Simulation summary

At the r2SCAN + SOC level, holes in SrBAsO5 [P3_121, #152] shows a S (900 K, doping 1e+18 cm⁻³) of 746 μV/K, a S (900 K, doping 1e+19 cm⁻³) of 547 μV/K, a S (900 K, doping 1e+20 cm⁻³) of 348 μV/K and a S (900 K, doping 1e+21 cm⁻³) of 139 μV/K.

According to r2SCAN + SOC, holes in PbPdF4 [I4/mcm, #140] (remark: The undoped crystal's own electrons and holes change the coefficient by 10 μV/K or more up to 10¹⁹ per cm³ at 900 K, and the second set's often at heavier doping and lower temperature too. Those values, of which some even have their sign reversed, hang on the gap, and on giving electrons and holes the same relaxation time. r2SCAN usually makes a gap too narrow. HSE06 gives these bands a gap of 2.87 eV; The holes are so heavy that they may hop rather than move in bands, which the calculation assumes) has a S (900 K, doping 1e+18 cm⁻³) of -124 μV/K, a S (900 K, doping 1e+19 cm⁻³) of 652 μV/K, a S (900 K, doping 1e+20 cm⁻³) of 480 μV/K and a S (900 K, doping 1e+21 cm⁻³) of 283 μV/K.

According to r2SCAN + SOC, electron carriers in Ca3AlAs3 [Pnma, #62] has a S (900 K, doping 1e+18 cm⁻³) of -547 μV/K, a S (900 K, doping 1e+19 cm⁻³) of -358 μV/K and a S (900 K, doping 1e+20 cm⁻³) of -171 μV/K.

At the r2SCAN + SOC level, electron carriers in Mg2InSbO6 [R3, #146] shows a S (900 K, doping 1e+18 cm⁻³) of -496 μV/K, a S (900 K, doping 1e+19 cm⁻³) of -301 μV/K and a S (900 K, doping 1e+20 cm⁻³) of -128 μV/K.

At the r2SCAN + SOC level, electron carriers in SrV2F12 [P-4m2, #115] (remark: The electrons are so heavy that they may hop rather than move in bands, which the calculation assumes) shows a S (900 K, doping 1e+18 cm⁻³) of -862 μV/K, a S (900 K, doping 1e+19 cm⁻³) of -664 μV/K, a S (900 K, doping 1e+20 cm⁻³) of -465 μV/K and a S (900 K, doping 1e+21 cm⁻³) of -268 μV/K.

According to HSE06 + SOC, holes in CaTiO3 [Imma, #74] has a S (900 K, doping 1e+18 cm⁻³) of 805 μV/K, a S (900 K, doping 1e+19 cm⁻³) of 607 μV/K, a S (900 K, doping 1e+20 cm⁻³) of 410 μV/K and a S (900 K, doping 1e+21 cm⁻³) of 226 μV/K.

According to HSE06 + SOC, holes in BaGaTaO5 [C2/c, #15] has a S (900 K, doping 1e+18 cm⁻³) of 827 μV/K, a S (900 K, doping 1e+19 cm⁻³) of 629 μV/K, a S (900 K, doping 1e+20 cm⁻³) of 431 μV/K and a S (900 K, doping 1e+21 cm⁻³) of 236 μV/K.

At the HSE06 + SOC level, holes in Sr2ScO3F [P4/nmm, #129] shows a S (900 K, doping 1e+18 cm⁻³) of 751 μV/K, a S (900 K, doping 1e+19 cm⁻³) of 553 μV/K, a S (900 K, doping 1e+20 cm⁻³) of 356 μV/K and a S (900 K, doping 1e+21 cm⁻³) of 182 μV/K.

According to r2SCAN + SOC, electron carriers in Hf2ZrNi4Bi2Sb2 [I-42m, #121] (remark: The undoped crystal's own electrons and holes change the coefficient by 10 μV/K or more up to 10¹⁸ per cm³ at 600 K and up to 10¹⁹ at 900 K, and the second set's often at heavier doping and lower temperature too. Those values hang on the gap, and on giving electrons and holes the same relaxation time. HSE06 gives these bands a gap of 0.61 eV) has a S (900 K, doping 1e+18 cm⁻³) of -88 μV/K, a S (900 K, doping 1e+19 cm⁻³) of -313 μV/K, a S (900 K, doping 1e+20 cm⁻³) of -327 μV/K and a S (900 K, doping 1e+21 cm⁻³) of -154 μV/K.

At the HSE06 + SOC level, electrons in Ag2GaBSe4 [I-4] shows a S (900 K, doping 1e+18 cm⁻³) of -392 μV/K, a S (900 K, doping 1e+19 cm⁻³) of -204 μV/K and a S (900 K, doping 1e+20 cm⁻³) of -75 μV/K.

At the HSE06 + SOC level, holes in Ba2BiSbS5 [Cmc2_1, #36] shows a S (900 K, doping 1e+18 cm⁻³) of 36 μV/K, a S (900 K, doping 1e+19 cm⁻³) of 75 μV/K, a S (900 K, doping 1e+20 cm⁻³) of 188 μV/K and a S (900 K, doping 1e+21 cm⁻³) of 33 μV/K.

According to r2SCAN + SOC, electron carriers in Zr2Pt2InSb [I-42d, #122] (remark: The undoped crystal's own electrons and holes change the coefficient by 10 μV/K or more up to 10¹⁸ per cm³ at 900 K, and the second set's often at heavier doping and lower temperature too. Those values hang on the gap, and on giving electrons and holes the same relaxation time. HSE06 gives these bands a gap of 1.16 eV) has a S (900 K, doping 1e+18 cm⁻³) of -419 μV/K, a S (900 K, doping 1e+19 cm⁻³) of -522 μV/K, a S (900 K, doping 1e+20 cm⁻³) of -332 μV/K and a S (900 K, doping 1e+21 cm⁻³) of -147 μV/K.

At the HSE06 + SOC level, electron carriers in monoclinic BaBiO3 [C2/m, #12] shows a S (900 K, doping 1e+18 cm⁻³) of -175 μV/K, a S (900 K, doping 1e+19 cm⁻³) of -310 μV/K and a S (900 K, doping 1e+20 cm⁻³) of -180 μV/K.

According to HSE06 + SOC, holes in Mg2C [Fm-3m, #225] has a S (900 K, doping 1e+18 cm⁻³) of 800 μV/K, a S (900 K, doping 1e+19 cm⁻³) of 609 μV/K, a S (900 K, doping 1e+20 cm⁻³) of 411 μV/K and a S (900 K, doping 1e+21 cm⁻³) of 218 μV/K.

At the r2SCAN + SOC level, electrons in Ca4MgSi2N6 [Fddd] shows a S (900 K, doping 1e+18 cm⁻³) of -694 μV/K, a S (900 K, doping 1e+19 cm⁻³) of -497 μV/K, a S (900 K, doping 1e+20 cm⁻³) of -303 μV/K and a S (900 K, doping 1e+21 cm⁻³) of -130 μV/K.

According to r2SCAN + SOC, electron carriers in FeSbSe [P2_1/c, #14] (remark: The undoped crystal's own electrons and holes change the coefficient by 10 μV/K or more up to 10¹⁹ per cm³ at 600 K and up to 10²⁰ at 900 K, and the second set's often at heavier doping and lower temperature too. Those values hang on the gap, and on giving electrons and holes the same relaxation time. r2SCAN usually makes a gap too narrow) has a S (900 K, doping 1e+18 cm⁻³) of -169 μV/K, a S (900 K, doping 1e+19 cm⁻³) of -247 μV/K, a S (900 K, doping 1e+20 cm⁻³) of -417 μV/K and a S (900 K, doping 1e+21 cm⁻³) of -254 μV/K.

According to r2SCAN + SOC, electron carriers in Li2TaNbO6 [R3, #146] has a S (900 K, doping 1e+18 cm⁻³) of -840 μV/K, a S (900 K, doping 1e+19 cm⁻³) of -642 μV/K, a S (900 K, doping 1e+20 cm⁻³) of -443 μV/K and a S (900 K, doping 1e+21 cm⁻³) of -246 μV/K.

At the r2SCAN + SOC level, holes in NaLiS [P4/nmm, #129] shows a S (900 K, doping 1e+18 cm⁻³) of 808 μV/K, a S (900 K, doping 1e+19 cm⁻³) of 610 μV/K, a S (900 K, doping 1e+20 cm⁻³) of 412 μV/K and a S (900 K, doping 1e+21 cm⁻³) of 218 μV/K.

At the HSE06 + SOC level, holes in MgCdSi2P4 [I-4] shows a S (900 K, doping 1e+18 cm⁻³) of 771 μV/K, a S (900 K, doping 1e+19 cm⁻³) of 572 μV/K, a S (900 K, doping 1e+20 cm⁻³) of 376 μV/K and a S (900 K, doping 1e+21 cm⁻³) of 185 μV/K.

According to r2SCAN + SOC, holes in AgZnF3 [R-3c] (remark: The holes are so heavy that they may hop rather than move in bands, which the calculation assumes) has a S (900 K, doping 1e+18 cm⁻³) of 950 μV/K, a S (900 K, doping 1e+19 cm⁻³) of 752 μV/K, a S (900 K, doping 1e+20 cm⁻³) of 553 μV/K and a S (900 K, doping 1e+21 cm⁻³) of 354 μV/K.

According to HSE06 + SOC, holes in SrZnAsF [P4/nmm, #129] has a S (900 K, doping 1e+18 cm⁻³) of 694 μV/K, a S (900 K, doping 1e+19 cm⁻³) of 497 μV/K, a S (900 K, doping 1e+20 cm⁻³) of 302 μV/K and a S (900 K, doping 1e+21 cm⁻³) of 120 μV/K.

At the r2SCAN + SOC level, electron carriers in SrSn4Te5 [Immm, #71] (remark: The undoped crystal's own electrons and holes change the coefficient by 10 μV/K or more up to 10¹⁸ per cm³ at 600 K and up to 10¹⁹ at 900 K, and the second set's often at heavier doping and lower temperature too. Those values hang on the gap, and on giving electrons and holes the same relaxation time. r2SCAN usually makes a gap too narrow. HSE06 gives these bands a gap of 0.48 eV) shows a S (900 K, doping 1e+18 cm⁻³) of -43 μV/K, a S (900 K, doping 1e+19 cm⁻³) of -296 μV/K, a S (900 K, doping 1e+20 cm⁻³) of -248 μV/K and a S (900 K, doping 1e+21 cm⁻³) of -127 μV/K.

At the r2SCAN + SOC level, electron carriers in ZrOsSi [Pnma, #62] (remark: The undoped crystal's own electrons and holes change the coefficient by 10 μV/K or more up to 10²¹ per cm³ at 300 K, up to 10²¹ at 600 K and up to 10²¹ at 900 K, and the second set's often at heavier doping and lower temperature too. Those values, of which some even have their sign reversed, hang on the overlap, and on giving electrons and holes the same relaxation time. HSE06 gives these bands a gap of 0.02 eV) shows a S (900 K, doping 1e+18 cm⁻³) of -26 μV/K, a S (900 K, doping 1e+19 cm⁻³) of -27 μV/K, a S (900 K, doping 1e+20 cm⁻³) of -33 μV/K and a S (900 K, doping 1e+21 cm⁻³) of -80 μV/K.

According to r2SCAN + SOC, holes in KLaO2 [R-3m, #166] has a S (900 K, doping 1e+18 cm⁻³) of 876 μV/K, a S (900 K, doping 1e+19 cm⁻³) of 677 μV/K, a S (900 K, doping 1e+20 cm⁻³) of 479 μV/K and a S (900 K, doping 1e+21 cm⁻³) of 284 μV/K.

According to HSE06 + SOC, electrons in NiP [Pbca] has a S (900 K, doping 1e+18 cm⁻³) of -5 μV/K, a S (900 K, doping 1e+19 cm⁻³) of -5 μV/K, a S (900 K, doping 1e+20 cm⁻³) of -6 μV/K and a S (900 K, doping 1e+21 cm⁻³) of -14 μV/K.

According to HSE06 + SOC, electron carriers in Cu2In2SeS3 [C2, #5] has a S (900 K, doping 1e+18 cm⁻³) of -388 μV/K, a S (900 K, doping 1e+19 cm⁻³) of -203 μV/K and a S (900 K, doping 1e+20 cm⁻³) of -74 μV/K.

At the r2SCAN + SOC level, electron carriers in R-Nb2O5 shows a S (900 K, doping 1e+18 cm⁻³) of -640 μV/K, a S (900 K, doping 1e+19 cm⁻³) of -443 μV/K, a S (900 K, doping 1e+20 cm⁻³) of -254 μV/K and a S (900 K, doping 1e+21 cm⁻³) of -119 μV/K.

According to HSE06 + SOC, electron carriers in cubic spinel AgIn5S8 [F-43m, #216] has a S (900 K, doping 1e+18 cm⁻³) of -370 μV/K, a S (900 K, doping 1e+19 cm⁻³) of -197 μV/K and a S (900 K, doping 1e+20 cm⁻³) of -67 μV/K.

At the r2SCAN + SOC level, electron carriers in Ti3GaC2 MAX phase (remark: The undoped crystal's own electrons and holes change the coefficient by 10 μV/K or more up to 10²¹ per cm³ at 300 K, up to 10²¹ at 600 K and up to 10²¹ at 900 K, and the second set's often at heavier doping and lower temperature too. Those values, of which some even have their sign reversed, hang on the overlap, and on giving electrons and holes the same relaxation time. r2SCAN can close a real gap. HSE06 gives these bands no gap) shows a S (900 K, doping 1e+18 cm⁻³) of 26 μV/K, a S (900 K, doping 1e+19 cm⁻³) of 26 μV/K, a S (900 K, doping 1e+20 cm⁻³) of 26 μV/K and a S (900 K, doping 1e+21 cm⁻³) of 26 μV/K.

At the r2SCAN + SOC level, holes in KCuO [I4/mmm, #139] (remark: The undoped crystal's own electrons and holes change the coefficient by 10 μV/K or more up to 10¹⁸ per cm³ at 900 K, and the second set's often at heavier doping and lower temperature too. Those values hang on the gap, and on giving electrons and holes the same relaxation time. r2SCAN usually makes a gap too narrow; The holes are so heavy that they may hop rather than move in bands, which the calculation assumes) shows a S (900 K, doping 1e+18 cm⁻³) of 769 μV/K, a S (900 K, doping 1e+19 cm⁻³) of 592 μV/K, a S (900 K, doping 1e+20 cm⁻³) of 394 μV/K and a S (900 K, doping 1e+21 cm⁻³) of 194 μV/K.

At the HSE06 + SOC level, holes in Ag3SF [R3, #146] shows a S (900 K, doping 1e+18 cm⁻³) of 778 μV/K, a S (900 K, doping 1e+19 cm⁻³) of 582 μV/K, a S (900 K, doping 1e+20 cm⁻³) of 384 μV/K and a S (900 K, doping 1e+21 cm⁻³) of 193 μV/K.

According to HSE06 + SOC, holes in anti-NiAs-type NbN has a S (900 K, doping 1e+18 cm⁻³) of 20 μV/K, a S (900 K, doping 1e+19 cm⁻³) of 20 μV/K, a S (900 K, doping 1e+20 cm⁻³) of 21 μV/K and a S (900 K, doping 1e+21 cm⁻³) of 23 μV/K.